First-principles data

We ran r²SCAN on AlCo2Y2 (Immm) (no spin) and found that its theoretical Eg is 0.00 eV.